Simulation summary

compound; space group; theory; result
Zr5Sb3S; P63/mcm; r2SCAN; "√⟨u²⟩ per Cartesian component for Zr at 0 K 0.038 Å; √⟨u²⟩ per Cartesian component for Sb at 0 K 0.035 Å; √⟨u²⟩ per Cartesian component for S at 0 K 0.047 Å"
SmVO4; I41/amd; r2SCAN; "√⟨u²⟩ per Cartesian component for Sm at 0 K 0.031 Å; √⟨u²⟩ per Cartesian component for V at 0 K 0.037 Å; √⟨u²⟩ per Cartesian component for O at 0 K 0.061 Å"
C15 Laves phase BaRh₂; -; r2SCAN; "√⟨u²⟩ per Cartesian component for Ba at 0 K 0.038 Å; √⟨u²⟩ per Cartesian component for Rh at 0 K 0.043 Å"
orthorhombic Ca₃SbP; Pmmn; r²SCAN+rVV10; "√⟨u²⟩ per Cartesian component for Ca at 0 K 0.057 Å; √⟨u²⟩ per Cartesian component for Sb at 0 K 0.042 Å; √⟨u²⟩ per Cartesian component for P at 0 K 0.053 Å"
V3Co; Pm-3n; r2SCAN; "√⟨u²⟩ per Cartesian component for V at 0 K 0.039 Å; √⟨u²⟩ per Cartesian component for Co at 0 K 0.038 Å"
KYO2; R-3m; r2SCAN; "√⟨u²⟩ per Cartesian component for K at 0 K 0.057 Å; √⟨u²⟩ per Cartesian component for Y at 0 K 0.035 Å; √⟨u²⟩ per Cartesian component for O at 0 K 0.057 Å"
monoclinic AuCrSe₄; P2/m; r2SCAN; "√⟨u²⟩ per Cartesian component for Au at 0 K 0.033 Å; √⟨u²⟩ per Cartesian component for Cr at 0 K 0.043 Å; √⟨u²⟩ per Cartesian component for Se at 0 K 0.042 Å"
hexagonal Na₆CoSe₄; P6₃mc; r2SCAN; "√⟨u²⟩ per Cartesian component for Na at 0 K 0.075 Å; √⟨u²⟩ per Cartesian component for Co at 0 K 0.048 Å; √⟨u²⟩ per Cartesian component for Se at 0 K 0.049 Å"
tetragonal Ba₂ZrTe₂S₂; I4/mmm; r²SCAN+rVV10; "√⟨u²⟩ per Cartesian component for Ba at 0 K 0.042 Å; √⟨u²⟩ per Cartesian component for Zr at 0 K 0.039 Å; √⟨u²⟩ per Cartesian component for Te at 0 K 0.042 Å; √⟨u²⟩ per Cartesian component for S at 0 K 0.057 Å"
orthorhombic manganese(II) selenate (MnSeO₄); Pnma; r²SCAN+U; "√⟨u²⟩ per Cartesian component for Mn at 0 K 0.049 Å; √⟨u²⟩ per Cartesian component for Se at 0 K 0.037 Å; √⟨u²⟩ per Cartesian component for O at 0 K 0.063 Å"
monoclinic FeAlO(PO₄); P2₁/c; r²SCAN+U; "√⟨u²⟩ per Cartesian component for Fe at 0 K 0.044 Å; √⟨u²⟩ per Cartesian component for Al at 0 K 0.044 Å; √⟨u²⟩ per Cartesian component for P at 0 K 0.040 Å; √⟨u²⟩ per Cartesian component for O at 0 K 0.058 Å"
monoclinic NbS₂Br₂; C2/m; r²SCAN+rVV10; "√⟨u²⟩ per Cartesian component for Nb at 0 K 0.036 Å; √⟨u²⟩ per Cartesian component for S at 0 K 0.054 Å; √⟨u²⟩ per Cartesian component for Br at 0 K 0.045 Å"
Cu2CdGeTe4; I-42m; r²SCAN+rVV10; "√⟨u²⟩ per Cartesian component for Cu at 0 K 0.053 Å; √⟨u²⟩ per Cartesian component for Cd at 0 K 0.047 Å; √⟨u²⟩ per Cartesian component for Ge at 0 K 0.043 Å; √⟨u²⟩ per Cartesian component for Te at 0 K 0.040 Å"
monoclinic RbV₅S₈; Cm; r2SCAN; "√⟨u²⟩ per Cartesian component for Rb at 0 K 0.051 Å; √⟨u²⟩ per Cartesian component for V at 0 K 0.044 Å; √⟨u²⟩ per Cartesian component for S at 0 K 0.048 Å"
tetragonal Nb₄NiP; P4/mcc; r2SCAN; "√⟨u²⟩ per Cartesian component for Nb at 0 K 0.034 Å; √⟨u²⟩ per Cartesian component for Ni at 0 K 0.037 Å; √⟨u²⟩ per Cartesian component for P at 0 K 0.044 Å"
tetragonal MgAs₂O₄; P4₂/mbc; r2SCAN; "√⟨u²⟩ per Cartesian component for Mg at 0 K 0.050 Å; √⟨u²⟩ per Cartesian component for As at 0 K 0.040 Å; √⟨u²⟩ per Cartesian component for O at 0 K 0.059 Å"
L12 hafnium trialuminide; -; r2SCAN; "√⟨u²⟩ per Cartesian component for Hf at 0 K 0.029 Å; √⟨u²⟩ per Cartesian component for Al at 0 K 0.051 Å"
monoclinic CaPO₃; P2₁/c; r2SCAN; "√⟨u²⟩ per Cartesian component for Ca at 0 K 0.050 Å; √⟨u²⟩ per Cartesian component for P at 0 K 0.044 Å; √⟨u²⟩ per Cartesian component for O at 0 K 0.063 Å"
Sr2YZrO6; P21/c; r2SCAN; "√⟨u²⟩ per Cartesian component for Sr at 0 K 0.044 Å; √⟨u²⟩ per Cartesian component for Y at 0 K 0.037 Å; √⟨u²⟩ per Cartesian component for Zr at 0 K 0.040 Å; √⟨u²⟩ per Cartesian component for O at 0 K 0.065 Å"
orthorhombic nickel disilicide (NiSi₂); Cmce; r2SCAN; "√⟨u²⟩ per Cartesian component for Ni at 0 K 0.040 Å; √⟨u²⟩ per Cartesian component for Si at 0 K 0.048 Å"
orthorhombic cobalt(II) niobate (CoNb₂O₆); Pbcn; r²SCAN+U; "√⟨u²⟩ per Cartesian component for Co at 0 K 0.041 Å; √⟨u²⟩ per Cartesian component for Nb at 0 K 0.032 Å; √⟨u²⟩ per Cartesian component for O at 0 K 0.055 Å"
monoclinic NiMnP₂O₇; C2; r²SCAN+U; "√⟨u²⟩ per Cartesian component for Ni at 0 K 0.041 Å; √⟨u²⟩ per Cartesian component for Mn at 0 K 0.048 Å; √⟨u²⟩ per Cartesian component for P at 0 K 0.039 Å; √⟨u²⟩ per Cartesian component for O at 0 K 0.058 Å"
orthorhombic EuAl₂Se₄; Cccm; r²SCAN+rVV10; "√⟨u²⟩ per Cartesian component for Eu at 0 K 0.041 Å; √⟨u²⟩ per Cartesian component for Al at 0 K 0.052 Å; √⟨u²⟩ per Cartesian component for Se at 0 K 0.044 Å"
tetragonal CaFe₄Al₈; I4/mmm; r2SCAN; "√⟨u²⟩ per Cartesian component for Ca at 0 K 0.047 Å; √⟨u²⟩ per Cartesian component for Fe at 0 K 0.040 Å; √⟨u²⟩ per Cartesian component for Al at 0 K 0.051 Å"